Computed values

- B3 beryllium telluride: r²SCAN with HSE06 band edges p-type doping limit above the VBM -0.98 eV, n-type Fermi-level limit below the conduction band edge 0.62 eV
- MgTe (F-43m): r²SCAN+rVV10 with HSE06 band edges p-type doping limit above the VBM 0.27 eV, n-type Fermi-level limit below the conduction band edge -0.05 eV
- Zn3InGaO6 (zinc indium gallium oxide) (R3m): r²SCAN with HSE06 band edges p-type doping limit above the VBM 1.72 eV, n-type Fermi-level limit below the conduction band edge -0.27 eV
- chalcopyrite CdSnP2 (I-42d): r²SCAN+rVV10 with HSE06 band edges p-type doping limit above the VBM 0.12 eV, n-type Fermi-level limit below the conduction band edge -0.30 eV
- ordered Hf0.875Ti0.125O2 (P1): r²SCAN with HSE06 band edges (remark: only lower bounds) p-type doping limit above the VBM 1.08 eV, n-type Fermi-level limit below the conduction band edge 0.06 eV
- AsS (Pbcn): r²SCAN+rVV10 with HSE06 band edges p-type doping limit above the VBM -0.42 eV, n-type Fermi-level limit below the conduction band edge 0.18 eV
- MgGeTeO6 (P-31c): r²SCAN with HSE06 band edges (remark: only lower bounds) p-type doping limit above the VBM 1.79 eV, n-type Fermi-level limit below the conduction band edge 0.86 eV
- tetragonal strontium magnesium molybdenum oxide: r²SCAN with HSE06 band edges (remark: only lower bounds) p-type doping limit above the VBM 1.77 eV, n-type Fermi-level limit below the conduction band edge -0.82 eV
- Ba3Al3As5 (barium aluminum arsenide) (R-3c): r²SCAN+rVV10 with HSE06 band edges p-type doping limit above the VBM 0.00 eV, n-type Fermi-level limit below the conduction band edge 0.29 eV
- GaGeO3 (P-31m): r²SCAN with HSE06 band edges p-type doping limit above the VBM 2.20 eV
- Ca2SnO4 (Imma): r²SCAN with HSE06 band edges p-type doping limit above the VBM 1.71 eV, n-type Fermi-level limit below the conduction band edge -0.02 eV
- Sr3ZnPtO6 (strontium zinc platinum oxide) (R-3c): r²SCAN with HSE06 band edges (remark: only lower bounds) p-type doping limit above the VBM -0.11 eV, n-type Fermi-level limit below the conduction band edge 1.97 eV
- ordered W0.5Mo0.5S2 (P-3m1): r²SCAN+rVV10 with HSE06 band edges (remark: only lower bounds) p-type doping limit above the VBM -2.72 eV
- As2Se2S (C2/m): r²SCAN+rVV10 with HSE06 band edges p-type doping limit above the VBM -0.05 eV
- Mg4Sb2O9 (P-3c1): r²SCAN with HSE06 band edges p-type doping limit above the VBM 1.74 eV, n-type Fermi-level limit below the conduction band edge 0.09 eV
- K3Cd2SbO6 (C2/m): r²SCAN with HSE06 band edges p-type doping limit above the VBM 0.54 eV, n-type Fermi-level limit below the conduction band edge -0.10 eV
- diyttrium trisulfide (Pnma): r²SCAN with HSE06 band edges p-type doping limit above the VBM 0.18 eV, n-type Fermi-level limit below the conduction band edge -1.31 eV
- ZnGa2GeN4 (I-42m): r²SCAN with HSE06 band edges p-type doping limit above the VBM 1.76 eV, n-type Fermi-level limit below the conduction band edge 0.28 eV
- Ba3TiS5 (barium titanium sulfide) (I4/mcm): r²SCAN+rVV10 with HSE06 band edges p-type doping limit above the VBM 0.21 eV, n-type Fermi-level limit below the conduction band edge -0.26 eV
- 3R-gallium monoselenide: r²SCAN+rVV10 with HSE06 band edges p-type doping limit above the VBM -0.84 eV, n-type Fermi-level limit below the conduction band edge -0.07 eV
- Cu2MgSiSe3S (Cm): r²SCAN with HSE06 band edges p-type doping limit above the VBM 0.15 eV, n-type Fermi-level limit below the conduction band edge 1.25 eV
- Na14Mg2Te9 (sodium magnesium telluride) (P-3): r²SCAN+rVV10 with HSE06 band edges p-type doping limit above the VBM 0.87 eV, n-type Fermi-level limit below the conduction band edge 0.14 eV
- SrSF (Cmce): r²SCAN with HSE06 band edges p-type doping limit above the VBM -1.03 eV, n-type Fermi-level limit below the conduction band edge 1.64 eV
- stibnite Sb2S3 (Pnma): r²SCAN+rVV10 with HSE06 band edges p-type doping limit above the VBM 0.29 eV, n-type Fermi-level limit below the conduction band edge 0.51 eV
- NaHf2(AsO4)3 (R-3c): r²SCAN with HSE06 band edges (remark: only lower bounds) p-type doping limit above the VBM 1.78 eV
- chalcopyrite MgSnAs2: r²SCAN+rVV10 with HSE06 band edges p-type doping limit above the VBM 0.35 eV, n-type Fermi-level limit below the conduction band edge -0.22 eV
- ordered Mg0.5Zn0.5Se (Pna2_1): r²SCAN+rVV10 with HSE06 band edges p-type doping limit above the VBM -0.02 eV, n-type Fermi-level limit below the conduction band edge 0.08 eV
- Bi6Ti3TeO18 (P1): r²SCAN with HSE06 band edges p-type doping limit above the VBM 1.84 eV, n-type Fermi-level limit below the conduction band edge 1.47 eV
- chalcopyrite lithium aluminum ditelluride: r²SCAN+rVV10 with HSE06 band edges p-type doping limit above the VBM 0.28 eV, n-type Fermi-level limit below the conduction band edge 0.86 eV
- CdZn2Te3 (cadmium zinc telluride) (Cc): r²SCAN+rVV10 with HSE06 band edges p-type doping limit above the VBM -0.48 eV, n-type Fermi-level limit below the conduction band edge 0.23 eV
- GeTa2O6 (Cc): r²SCAN with HSE06 band edges p-type doping limit above the VBM 1.16 eV, n-type Fermi-level limit below the conduction band edge 1.14 eV
- Sr7Zr(BO3)6 (R-3): r²SCAN with HSE06 band edges p-type doping limit above the VBM 1.76 eV, n-type Fermi-level limit below the conduction band edge 1.16 eV